Computed values

* α-cristobalite SiO₂(101) slab terminated by 2.4 Me3SiO and 2.4 OH groups per nm² of surface, Cl atom (bonded to Nb; Cl-Nb 2.27 Å) of intact adsorbed NbCl5, surface coverage 0.61 nm⁻²: HSE06 ΔSCF on r²SCAN+rVV10 geometries (remark: its lab check passed, but had no case like this; one of several forms of this termination) Cl 2p3/2 core ionization energy (relative to the vacuum level of the surface with no adsorbate, calibrated using one experimental peak) 204.64 eV
* bare GaN (101̄0) substrate, Cl atom (in Cl2HSi; bonded to Si) of reacted SiHCl3 (split into Cl2HSi (on Ga and N) and Cl (on Ga)), surface coverage 1.01 nm⁻²: r²SCAN ΔSCF on r²SCAN+rVV10 geometries (remark: its lab check passed, but had no case like this; other products may be lower) Cl 2p3/2 core ionization energy (relative to the vacuum level of the surface with no adsorbate, calibrated using one experimental peak) 204.87 eV
* bare, distorted (100) surface of cubic TaN, Cl atom (bonded to Si) of intact adsorbed Si2Cl6, surface coverage 0.65 nm⁻²: RPBE ΔSCF on r²SCAN+rVV10 geometries (remark: its lab check passed, but had no case like this; the thin slab distorts; the surface is metastable, as it has a lower form; partly dissociated, with a bond stretched by over 18%; the slab is probably too thin, so it may be 0.4 eV off; a charge-transfer final state, so the main line may lie higher) EB(Cl 2p3/2) (EF = 0, calibrated to one experimental line) 199.77 eV
* Si(111)-2×2 with adatoms plus rest atoms, clean, Cl atom (in Cl3Zr; bonded to Zr; one of 3 alike) of reacted ZrCl4 (split into Cl3Zr (on Si) and Cl (on Si)), surface coverage 0.65 nm⁻²: r²SCAN ΔSCF on r²SCAN+rVV10 geometries (remark: its lab check passed, but had no case like this; the real surface's full reconstruction is left out; other products may be lower) Cl 2p3/2 core ionization energy (relative to the vacuum level of the surface with no adsorbate, calibrated using one experimental peak) 203.45 eV
* adsorbate-free Ti(0001), Cl atom (in Cl4Mo; bonded to Mo, and to 3 Ti of the surface; one of 3 alike) of the adsorbed product of the step MoCl5 → MoCl4* + Cl*, surface coverage 0.84 nm⁻²: r²SCAN ΔSCF on r²SCAN+rVV10 geometries (remark: its lab check passed, but had no case like this; the product may have lower forms) EB(Cl 2p3/2) (EF = 0, calibrated to one experimental line) 200.05 eV
* OH-terminated bixbyite Y₂O₃(111) with a bridging OH density of 3.1 nm⁻², Cl atom (in Cl3Hf; bonded to Hf, and to Y of the surface; one of 2 alike) of reacted HfCl4 (split into Cl3Hf (on O and Y) and Cl (on Y)), surface coverage 0.52 nm⁻²: r²SCAN ΔSCF on r²SCAN+rVV10 geometries (remark: its lab check passed, but had no case like this; other products may be lower) Cl 2p3/2 core ionization energy (relative to the vacuum level of the surface with no adsorbate, calibrated using one experimental peak) 202.14 eV
* AlN(101̄0) surface with every topmost Al capped by one NH₂ and every topmost N by one H, Cl atom (bonded to Ti; one of 4 alike) of intact adsorbed TiCl4, surface coverage 1.08 nm⁻²: r²SCAN ΔSCF on r²SCAN+rVV10 geometries (remark: its lab check passed, but had no case like this) Cl 2p3/2 core ionization energy (relative to the vacuum level of the surface with no adsorbate, calibrated using one experimental peak) 202.36 eV
* bare Co(0001), Cl atom (bonded to Ta) of intact adsorbed TaCl5, coverage 1.19 per nm²: PBEsol ΔSCF on r²SCAN+rVV10 geometries (remark: its lab check passed, but had no case like this; a charge-transfer final state, so the main line may lie higher) EB(Cl 2p3/2) (EF = 0, calibrated to one experimental line) 197.82 eV
* adsorbate-free Pd(111), Cl atom (bonded to 3 Pd of the surface) of reacted HCl (split into Cl (on Pd) and H (on Pd)), surface coverage 0.95 nm⁻²: PBEsol ΔSCF on r²SCAN+rVV10 geometries (remark: other products may be lower) EB(Cl 2p3/2) (EF = 0, calibrated to one experimental line) 198.08 eV
* adsorbate-free W(110), Cl atom (bonded to Si, and to W of the surface; one of 2 alike) of intact adsorbed Si(nPr)Cl3, surface coverage 0.88 nm⁻²: RPBE ΔSCF on r²SCAN+rVV10 geometries (remark: its lab check passed, but had no case like this; at best metastable, as a reacted form is lower) EB(Cl 2p3/2) (EF = 0, calibrated to one experimental line) 200.44 eV
* adsorbate-free Cu(110), Cl atom (in Cl4Mo; bonded to Mo, and to 2 Cu of the surface; one of 2 alike) of the adsorbed product of the step MoCl5 → MoCl4* + Cl*, surface coverage 0.93 nm⁻²: RPBE ΔSCF on r²SCAN+rVV10 geometries (remark: its lab check passed, but had no case like this; the product may have lower forms) EB(Cl 2p3/2) (EF = 0, calibrated to one experimental line) 198.87 eV
* bare TiN (100) substrate, Cl atom (bonded to Ti of the surface) of the adsorbed product of the step ZrCl4 → ZrCl3* + Cl*, surface coverage 0.86 nm⁻²: RPBE ΔSCF on r²SCAN+rVV10 geometries (remark: its lab check passed, but had no case like this; the product may have lower forms) EB(Cl 2p3/2) (EF = 0, calibrated to one experimental line) 198.05 eV
* bare NiSi(010), in the setting Pnma, whose b is the shortest axis, Cl atom (in Cl4W; bonded to W) of reacted WCl5 (split into Cl4W (on Ni and Si) and Cl (on Si)), coverage 0.89 per nm²: PBEsol ΔSCF on r²SCAN+rVV10 geometries (remark: its lab check passed, but had no case like this; the thin slab distorts; the surface is metastable, as it has a lower form; other products may be lower; a charge-transfer final state, so the main line may lie higher) EB(Cl 2p3/2) (EF = 0, calibrated to one experimental line) 198.47 eV
* bare Ta(110), Cl atom (in Cl4Ta; bonded to Ta, and to 2 Ta of the surface; one of 2 alike) of the adsorbed product of the step TaCl5 → TaCl4* + Cl*, coverage 0.81 per nm²: r²SCAN ΔSCF on r²SCAN+rVV10 geometries (remark: its lab check passed, but had no case like this; the product may have lower forms) EB(Cl 2p3/2) (EF = 0, calibrated to one experimental line) 199.71 eV
* bare hexagonal La2O3(0001), Cl atom (in ClF; bonded to F, and to La of the surface) of reacted ClF3 (split into ClF (on La) and 2 × F (on La)), coverage 0.83 per nm²: r²SCAN ΔSCF on r²SCAN+rVV10 geometries (remark: its lab check passed, but had no case like this; other products may be lower; a little less sure, as it converged slowly) Cl 2p3/2 core ionization energy (relative to the vacuum level of the surface with no adsorbate, calibrated using one experimental peak) 205.26 eV
* fluorinated m-HfO₂(001) with 7.6 bridging F/nm², Cl atom (bonded to B, and to Hf of the surface) of intact adsorbed BCl3, surface coverage 0.95 nm⁻²: HSE06 ΔSCF on r²SCAN+rVV10 geometries (remark: its lab check passed, but had no case like this; one of several forms of this termination; the surface is metastable, as it has a lower form; partly dissociated, with a bond stretched by over 18%) Cl 2p3/2 core ionization energy (relative to the vacuum level of the surface with no adsorbate, calibrated using one experimental peak) 204.43 eV
* amorphous Ta2O5 with 4.7 OH per nm², Cl atom (in CH3AlCl; bonded to Al; accepting an H bond from O) of the adsorbed product of the step O-H* + AlMe2Cl → O-AlMeCl* + CH4, coverage 0.79 per nm²: PBEsol ΔSCF on r²SCAN+rVV10 geometries (remark: its lab check passed, but had no case like this; one small patch, and a learned potential made the glass; the surface is metastable, as it has a lower form; the product may have lower forms) Cl 2p3/2 core ionization energy (relative to the vacuum level of the surface with no adsorbate, calibrated using one experimental peak) 203.09 eV
* adsorbate-free Pt(111), Cl atom (bonded to 3 Pt of the surface; one of 2 alike) of the adsorbed product of the step WCl4* → WCl3* + Cl* (earlier: WCl5 dissociates at its bond to Cl), surface coverage 0.94 nm⁻²: PBEsol ΔSCF on r²SCAN+rVV10 geometries (remark: its lab check passed, but had no case like this; the program warned about the relaxation's electronic state; the product may have lower forms) EB(Cl 2p3/2) (EF = 0, calibrated to one experimental line) 198.45 eV